| crystal | space group | case | measured | method | remark | result |
|---|---|---|---|---|---|---|
| ordered Sn₀.₅Ge₀.₅ | Pmma | (001)-oriented surface, H-terminated 18.5 Å slab | - | r2SCAN | - | distance between the slab's top and bottom atomic planes, not counting H 16.69 Å; minimum interatomic distance excluding H atoms 2.543 Å |
| intermetallic MnRh₄CuGa₂ | P4/mmm | neutral point defect V_Ga (site 1 of 2), 32-atom cell, μi = μi(pure element) | - | PBEsol | not the ground state | E_form 3.75 eV |
| 5H-CaAlSi | P-6m2 | - | - | PBEsol | - | density of states within about 0.4 eV of the Fermi energy 0.334 states/eV per atom |
| Hf4SiN2 | Cmcm | neutral Si vacancy, 42-atom cell | - | r2SCAN | - | density of states within about 0.4 eV of the Fermi energy 0.357 states/eV per atom |
| TiNiSi-type TiPtGe | - | (010)-oriented surface, 3.9-Å-thick slab | - | PBEsol | - | density of states within about 0.2 eV of the Fermi energy 1.033 states/eV per atom |
| intermetallic Mg₆AgAl | Fmmm | - | - | HSE06 | - | density of states within about 0.4 eV of the Fermi energy 0.329 states/eV per atom |
| TiPd | P21/m | (010) surface, 11.3 Å film | - | PBEsol | - | surface energy 2.04 J/m2 |
| GeTiTe₃ | - | neutral point defect V_Te in a sheet, supercell size: 30 atoms | - | PBEsol | - | density of states within about 0.4 eV of the Fermi energy 0.642 states/eV per atom; spin polarisation of the electronic states near the Fermi level 10.34 %; total spin moment per cell 1.142 μB; maximum spin magnetic moment on a single atom 0.313 μB |
| zinc-blende InP | F-43m | (110) surface, 10.4 Å film | electron affinity 4.38 eV (single crystal, (110) face, photoelectric threshold minus gap) | mBEEF | - | E_vac − E_CBM 4.05 eV |
| Ta2Pd | Fmmm | (001) surface, 12.8 Å film | - | HSE12 | - | density of states within about 0.2 eV of the Fermi energy 0.734 states/eV per atom |
| RbScTe₂ (rubidium scandium telluride) | R-3m | (11-20)-oriented surface, 4.3-Å-thick slab | - | HSE06 | - | surface energy 0.22 J/m2 |
| K₄H₃F | Pm-3m | neutral point defect V_F, supercell size: 32 atoms | - | r2SCAN | - | total spin moment per cell 1 μB; maximum spin magnetic moment on a single atom 0.015 μB |
| Fe6CoNi | R-3m | neutral Ni-on-Fe antisite (next to 3 Co, 4 Fe and 1 Ni), 32-atom cell, from the pure elements | - | PBEsol | - | E_form 0.23 eV |
| UCo2Si2 | Fmmm | - | - | PBEsol | - | density of states within about 0.4 eV of the Fermi energy 1.660 states/eV per atom; maximum spin magnetic moment on a single atom 1.294 μB |
| RbLi2F3 | I4/mmm | (100) surface, 3.8 Å film | - | PET-MAD-S 1.6 (machine-learned potential) | - | surface energy 0.49 J/m2 |
| BeTlCl₃ (beryllium thallium chloride) | C2/m | (110)-oriented surface, 6.8-Å-thick slab | - | PET-OMat-S (machine-learned potential) | - | surface energy 0.07 J/m2 |
| Pd9Au2Ag | P4/mmm | In substituting for Au, 1 in 4 | - | PBEsol | - | density of states within about 0.4 eV of the Fermi energy 1.036 states/eV per atom |
| intermetallic TiNbMoZn | P4mm | - | - | LDA | - | density of states within about 0.2 eV of the Fermi energy 0.842 states/eV per atom; mean magnitude of the group velocity on the Fermi surface 2.787 10⁵ m/s |
| In₂GaScO₆ (indium gallium scandium oxide) | P1 | - | - | r2SCAN | - | volume per atom 12.9 A^3/atom |
| BaMn₂Ge₂ (barium manganese germanide) | I4/mmm | (101)-oriented surface, 3.8-Å-thick slab | - | r2SCAN | - | density of states within about 0.2 eV of the Fermi energy 0.425 states/eV per atom; spin polarisation of the electronic states near the Fermi level -14.29 %; maximum spin magnetic moment on a single atom 3.877 μB |
| intermetallic RhPt₂Zn | I4/mmm | - | - | PBEsol+DMFT | - | largest persistent d-electron local moment in the paramagnet 0.287 μB; largest unscreened (instantaneous) d-shell local moment 1.221 μB |
| intermetallic SrGa₅ | P6/mmm | (11-20)-oriented surface, 11.4-Å-thick slab | - | r2SCAN+SOC | - | work function 3.37 eV |
| MoReS₂Te₂ | Imm2 | neutral point defect V_Mo, supercell size: 24 atoms | - | r2SCAN | - | density of states within about 0.4 eV of the Fermi energy 0.403 states/eV per atom |
| intermetallic BaMgZn₂Ga₂ | P-3m1 | (11-20)-oriented surface, 4.4-Å-thick slab | - | PBEsol | - | theoretical bandgap energy 0.00 eV |
| K₂Pb₂O₃ (potassium lead oxide) | I2₁3 | point defect Bi_Pb, 1 out of 8 | - | r2SCAN | doubtful | total spin moment per cell 0.481 μB; maximum spin magnetic moment on a single atom 0.030 μB |
| YSiO | R-3m | - | - | r2SCAN | - | lattice parameter along the a axis 3.782 Å; unit cell dimension c 25.01 Å |
| intermetallic Rh₂AgGa₂ | P4/mbm | (100)-oriented surface, 3.5-Å-thick slab | - | PBEsol+DMFT | - | largest persistent d-electron local moment in the paramagnet 0.064 μB; largest unscreened (instantaneous) d-shell local moment 1.148 μB; effective mass enhancement 1.095 |
| TaNi9Sb2 | P4/mmm | neutral Ni vacancy (site 3 of 4), 48-atom cell | - | r2SCAN | - | average nearest-neighbor outward relaxation at the defect site -0.002 Å; largest atomic shift in the host crystal 0.058 Å |
| V2CrMn | P4/mmm | Mo substituting for Cr, 1 in 8 | - | SOGGA | - | density of states within about 0.4 eV of the Fermi energy 0.657 states/eV per atom |
| Mo₃VSe₄Te₄ | P3m1 | - | - | r2SCAN+rVV10 | - | formation energy -0.53 eV atom⁻¹ |
| TiAlN₂ (titanium aluminum nitride) | R-3m | (11-20)-oriented surface, 5.8-Å-thick slab | - | r2SCAN | - | surface energy 3.03 J/m2 |
| layered perovskite Sr₂TiO₄ | - | point defect Co_Ti, 1 out of 5 | - | PBEsol | - | total spin moment per cell 1 μB; maximum spin magnetic moment on a single atom 0.710 μB |